DFT results

According to r2SCAN meta-GGA, an O atom (bonded to 2 In and 1 Ga; to 1 In and 2 Ga without the defect; 3.13 Å from the defect) at an O vacancy (charge +2; the missing O was bonded to 1 In and 2 Ga; nearest metals In at 2.1 Å, Ga at 2.2 Å, Ga at 2.4 Å, Ga at 3.0 Å and Ga at 3.7 Å) in amorphous In-Ga oxide (In:Ga = 1:2) (remark: such values missed their lab check; a learned potential made the glass; includes a lasting rearrangement of the glass) has a nuclear quadrupole coupling constant C_Q of ¹⁷O of 1.97 MHz and an EFG asymmetry parameter η of 0.78.
According to r2SCAN meta-GGA, an O atom (bonded to 1 Ga and 3 Zn; to 1 Ga and 2 Zn without the defect; 2.94 Å from the defect) at an O vacancy (charge 0; the missing O was bonded to 1 Ga and 3 Zn; nearest metals Ga at 1.4 Å, Zn at 1.7 Å, Zn at 2.0 Å, Zn at 2.3 Å and Zn at 3.4 Å) in amorphous Ga-Zn mixed oxide with a molar Ga-to-Zn ratio of 1:5 (remark: such values missed their lab check; a learned potential made the glass) has a nuclear quadrupole coupling constant C_Q of ¹⁷O of 3.71 MHz and an EFG asymmetry parameter η of 0.60.
According to r2SCAN meta-GGA, an O atom (bonded to 4 In at 2.18 to 2.31 Å) in amorphous In-Zn mixed oxide with a molar In-to-Zn ratio of 5:1 (defect-free, melt-quenched sample 6) (remark: such values missed their lab check; a learned potential made the glass) has a nuclear quadrupole coupling constant C_Q of ¹⁷O of 1.79 MHz and an EFG asymmetry parameter η of 0.65.
According to LAK on r2SCAN geometries, an O atom (bonded to 3 In and 1 Zn; 3.38 Å from the defect) at an O vacancy (charge +2; the missing O was bonded to 4 In and 1 Zn; nearest metals In at 2.3 Å, In at 2.3 Å, Zn at 2.4 Å, In at 2.4 Å and In at 2.5 Å) in amorphous In-Zn mixed oxide with a molar In-to-Zn ratio of 2:1 (remark: such values missed their lab check; a learned potential made the glass) has a nuclear quadrupole coupling constant C_Q of ¹⁷O of 2.36 MHz.
According to HSE06 on r2SCAN geometries, an O atom (bonded to 1 In, 1 Ga and 1 Zn; 3.51 Å from the defect) at an O vacancy (charge +2; the missing O was bonded to 1 In and 2 Ga; nearest metals Ga at 1.9 Å, Ga at 2.1 Å, In at 2.1 Å, In at 3.3 Å and Ga at 3.5 Å) in amorphous mixed oxide of indium, gallium and zinc in the atomic proportions 3:2:1 (remark: such values missed their lab check; a learned potential made the glass; includes a lasting rearrangement of the glass) has a nuclear quadrupole coupling constant C_Q of ¹⁷O of 3.62 MHz.
At the HSE06 on r2SCAN geometries level, an O atom (bonded to 4 In at 2.09 to 2.29 Å) in amorphous In-Ga mixed oxide with a molar In-to-Ga ratio of 2:1 (defect-free, melt-quenched sample 7) (remark: such values missed their lab check; a learned potential made the glass) shows a nuclear quadrupole coupling constant C_Q of ¹⁷O of 2.90 MHz.
According to HSE06 on r2SCAN geometries, an O atom (bonded to 4 In; 3.04 Å from the defect) at an O vacancy holding one H (charge +1; as H on metal; the missing O was bonded to 4 In; nearest metals In at 2.1 Å, In at 2.1 Å, In at 2.4 Å, In at 2.5 Å and In at 3.5 Å) in glassy In$_{2}$O$_{3}$ (remark: such values missed their lab check; a learned potential made the glass) has a nuclear quadrupole coupling constant C_Q of ¹⁷O of 1.37 MHz.
According to LAK on r2SCAN geometries, an O atom (bonded to 3 In and 1 Ga; to 2 In and 1 Ga without the defect; 3.15 Å from the defect) at interstitial H (charge -1; as a hydroxyl; nearest metals Zn at 2.3 Å, In at 2.4 Å, In at 2.5 Å, In at 3.0 Å and In at 3.2 Å) in amorphous mixed oxide of indium, gallium and zinc in the atomic proportions 3:1:1 (remark: such values missed their lab check; a learned potential made the glass; it may ionize in a larger cell; metals trap two of the electrons, and in HSE06 such forms are almost never as stable as charge +1) has a nuclear quadrupole coupling constant C_Q of ¹⁷O of 2.64 MHz.
According to r2SCAN meta-GGA, an O atom (bonded to 4 Zn; 3.27 Å from the defect) at an O vacancy with one H 2.7 Å away (charge -1; as H on metal; the missing O was bonded to 4 Zn; the metals nearest to the vacant site are Zn at 1.6 Å, Zn at 1.7 Å, Zn at 1.7 Å, Zn at 2.8 Å and Zn at 3.1 Å) in amorphous In-Zn mixed oxide with a molar In-to-Zn ratio of 1:5 (remark: such values missed their lab check; a learned potential made the glass; metals trap two of the electrons, and in HSE06 such forms are almost never as stable as charge +1) has a nuclear quadrupole coupling constant C_Q of ¹⁷O of -1.91 MHz and an EFG asymmetry parameter η of 0.69.
At the HSE06 on r2SCAN geometries level, an O atom (bonded to 1 In and 2 Ga; 3.88 Å from the defect) at an O vacancy (charge +2; the missing O was bonded to 3 Ga; nearest metals Ga at 1.6 Å, Ga at 2.3 Å, Ga at 3.0 Å, Ga at 3.2 Å and Ga at 3.3 Å) in amorphous mixed oxide of indium, gallium and zinc in the atomic proportions 1:4:1 (remark: such values missed their lab check; a learned potential made the glass; includes a lasting rearrangement of the glass) shows a nuclear quadrupole coupling constant C_Q of ¹⁷O of 6.07 MHz.
At the HSE06 on r2SCAN geometries level, an O atom (bonded to 2 In, 1 Ga and 1 Zn; 3.83 Å from the defect) at interstitial H (charge -1; as a hydroxyl; nearest metals Ga at 2.3 Å, In at 2.7 Å, Zn at 2.7 Å, In at 2.9 Å and In at 3.0 Å) in amorphous In-Ga-Zn oxide (In:Ga:Zn = 2:1:3) (remark: such values missed their lab check; a learned potential made the glass; the structure isn't a minimum in HSE06; it may ionize in a larger cell; metals trap two of the electrons, and in HSE06 such forms are almost never as stable as charge +1) shows a nuclear quadrupole coupling constant C_Q of ¹⁷O of -2.44 MHz.
At the HSE06 on r2SCAN geometries level, an O atom (bonded to 2 In and 2 Zn; 3.14 Å from the defect) at an O vacancy holding one H (charge -1; as H on metal; the missing O was bonded to 1 In, 1 Ga and 1 Zn; nearest metals Ga at 1.5 Å, Zn at 1.9 Å, In at 2.0 Å, Zn at 3.4 Å and Zn at 3.7 Å) in amorphous mixed oxide of indium, gallium and zinc in the atomic proportions 2:1:2 (remark: such values missed their lab check; a learned potential made the glass; it may ionize in a larger cell; metals trap two of the electrons, and in HSE06 such forms are almost never as stable as charge +1) shows a nuclear quadrupole coupling constant C_Q of ¹⁷O of 2.06 MHz.
At the r2SCAN meta-GGA level, an O atom (neighbours Zn at 1.94 Å (which has 5 O), In at 2.08 Å (6 O), In at 2.08 Å (5 O); 3.18 Å from the defect) at an O vacancy holding one H (charge -1; as H on metal; the missing O was bonded to 3 Zn; nearest metals Zn at 1.7 Å, Zn at 1.7 Å, Zn at 2.8 Å, Zn at 3.1 Å and In at 3.1 Å) in amorphous In-Zn mixed oxide with a molar In-to-Zn ratio of 1:2 (remark: such values missed their lab check; a learned potential made the glass; it may ionize in a larger cell; metals trap two of the electrons, and in HSE06 such forms are almost never as stable as charge +1; includes a lasting rearrangement of the glass) shows a nuclear quadrupole coupling constant C_Q of ¹⁷O of 4.57 MHz and an EFG asymmetry parameter η of 0.40.
According to r2SCAN meta-GGA, an O atom (bonded to 3 Ga; 3.61 Å from the defect) (the lower in coupling of 2 such) at interstitial H (charge -1; as a hydroxyl; nearest metals Ga at 2.3 Å, Ga at 2.5 Å, Ga at 2.7 Å, Ga at 2.8 Å and Ga at 3.0 Å) in amorphous Ga2O3 (remark: such values missed their lab check; a learned potential made the glass; metals trap two of the electrons; includes a lasting rearrangement of the glass) has a nuclear quadrupole coupling constant C_Q of ¹⁷O of 4.70 MHz and an EFG asymmetry parameter η of 0.82.
According to r2SCAN meta-GGA, an O atom (bonded to 2 Ga and 1 Zn at 1.84 to 1.89 Å) in amorphous Ga-Zn oxide (Ga:Zn = 1:2) (defect-free, quenched sample 4) (remark: such values missed their lab check; a learned potential made the glass) has a nuclear quadrupole coupling constant C_Q of ¹⁷O of 4.97 MHz and an EFG asymmetry parameter η of 0.55.
At the r2SCAN meta-GGA level, an O atom (bonded to 1 In and 2 Ga at 1.83 to 2.19 Å) in amorphous In-Ga mixed oxide with a molar In-to-Ga ratio of 1:5 (defect-free, melt-quenched sample 5) (remark: such values missed their lab check; a learned potential made the glass) shows a nuclear quadrupole coupling constant C_Q of ¹⁷O of 5.32 MHz and an EFG asymmetry parameter η of 0.64.
At the LAK on r2SCAN geometries level, an O atom (bonded to 1 In, 1 Ga and 1 Zn; to 1 In, 2 Ga and 1 Zn without the defect; 3.15 Å from the defect) at an O vacancy with one H 2.1 Å away (charge -1; as H on metal; the missing O was bonded to 1 In, 1 Ga and 1 Zn; the metals nearest to the vacant site are Zn at 1.5 Å, Ga at 1.6 Å, In at 2.4 Å, Ga at 3.1 Å and Zn at 3.3 Å) in amorphous In-Ga-Zn oxide (In:Ga:Zn = 1:3:2) (remark: such values missed their lab check; a learned potential made the glass; the structure isn't a minimum in HSE06; metals trap two of the electrons, and in HSE06 such forms are almost never as stable as charge +1) shows a nuclear quadrupole coupling constant C_Q of ¹⁷O of -3.06 MHz.
At the r2SCAN meta-GGA level, an O atom (bonded to 1 In, 1 Ga and 1 Zn at 1.88 to 2.07 Å) in amorphous mixed oxide of indium, gallium and zinc in the atomic proportions 1:2:1 (defect-free, melt-quenched sample 7) (remark: such values missed their lab check; a learned potential made the glass) shows a nuclear quadrupole coupling constant C_Q of ¹⁷O of 5.81 MHz and an EFG asymmetry parameter η of 0.09.
At the LAK on r2SCAN geometries level, an O atom (bonded to 1 Ga and 2 Zn; 3.77 Å from the defect) at interstitial H (charge +1; as a hydroxyl; nearest metals Ga at 2.5 Å, Zn at 2.6 Å, Ga at 3.2 Å, Zn at 3.3 Å and Ga at 3.3 Å) in amorphous Ga-Zn oxide (Ga:Zn = 2:1) (remark: such values missed their lab check; a learned potential made the glass; includes a lasting rearrangement of the glass) shows a nuclear quadrupole coupling constant C_Q of ¹⁷O of 4.63 MHz.
At the r2SCAN meta-GGA level, an O atom (bonded to 4 In; 2.89 Å from the defect) at an O vacancy holding two H (charge +2; as one H on metal and a hydroxyl; the missing O was bonded to 3 In and 1 Zn; nearest metals In at 2.1 Å, In at 2.3 Å, Zn at 2.3 Å, In at 2.6 Å and Ga at 3.3 Å) in amorphous mixed oxide of indium, gallium and zinc in the atomic proportions 4:1:1 (remark: such values missed their lab check; a learned potential made the glass) shows a nuclear quadrupole coupling constant C_Q of ¹⁷O of -1.61 MHz and an EFG asymmetry parameter η of 0.70.
At the r2SCAN meta-GGA level, an O atom (bonded to 1 In and 2 Ga; 2.77 Å from the defect) at interstitial H (charge +1; as a hydroxyl; nearest metals Ga at 2.4 Å, In at 2.5 Å, Ga at 2.5 Å, Ga at 2.8 Å and Ga at 3.0 Å) in amorphous In-Ga-Zn oxide (In:Ga:Zn = 2:3:1) (remark: such values missed their lab check; a learned potential made the glass; includes a lasting rearrangement of the glass) shows a nuclear quadrupole coupling constant C_Q of ¹⁷O of 5.48 MHz and an EFG asymmetry parameter η of 0.64.
According to HSE06 on r2SCAN geometries, an O atom (bonded to 2 In and 1 Ga; 2.84 Å from the defect) at an O vacancy holding one H (charge -1; as H on metal; the missing O was bonded to 4 In; nearest metals In at 2.0 Å, In at 2.1 Å, In at 2.3 Å, In at 2.4 Å and In at 3.8 Å) in amorphous In-Ga mixed oxide with a molar In-to-Ga ratio of 1:1 (remark: such values missed their lab check; a learned potential made the glass; it may ionize in a larger cell; metals trap two of the electrons, and in HSE06 such forms are almost never as stable as charge +1) has a nuclear quadrupole coupling constant C_Q of ¹⁷O of 5.25 MHz.
According to r2SCAN meta-GGA, an O atom (bonded to 1 In, 1 Ga and 2 Zn; 3.95 Å from the defect) at interstitial H (charge -1; as a hydroxyl; nearest metals Zn at 2.3 Å, Zn at 2.5 Å, Zn at 2.5 Å, Zn at 2.6 Å and Zn at 2.9 Å) in amorphous In-Ga-Zn oxide (In:Ga:Zn = 1:1:4) (remark: such values missed their lab check; a learned potential made the glass; metals trap two of the electrons, and in HSE06 such forms are almost never as stable as charge +1; includes a lasting rearrangement of the glass) has a nuclear quadrupole coupling constant C_Q of ¹⁷O of 2.00 MHz and an EFG asymmetry parameter η of 0.81.
At the HSE06 on r2SCAN geometries level, an O atom (bonded to 3 Ga and 1 Zn; to 2 Ga and 2 Zn without the defect; 3.39 Å from the defect) at interstitial H (charge +1; as a hydroxyl; nearest metals Ga at 2.4 Å, Ga at 2.4 Å, Ga at 2.5 Å, Ga at 2.9 Å and Zn at 3.1 Å) in amorphous Ga-Zn oxide (Ga:Zn = 5:1) (remark: such values missed their lab check; a learned potential made the glass) shows a nuclear quadrupole coupling constant C_Q of ¹⁷O of -3.62 MHz.